## atomic H adsorbed on Ru(0001) precovered with 1.3 dmpd per nm², 1.59 nm² cell, dmpd: 2,4-dimethylpentadienyl
rev-vdW-DF2 results
net atoms-in-molecules (AIM) charge of the adsorbate: -0.26 e
ΔΦ (after minus before adsorption): 0.00 eV
ω_max of the adsorbate (harmonic): 1073 1/cm

## MoCl4 adsorbed on Mo(110) precovered with 10.7 H per nm², 1.12 nm² cell
rev-vdW-DF2 results
remark: it may split as it lands
net atoms-in-molecules (AIM) charge of the adsorbate: -1.35 e
ΔΦ (after minus before adsorption): 0.07 eV
ω_max of the adsorbate (harmonic): 317 1/cm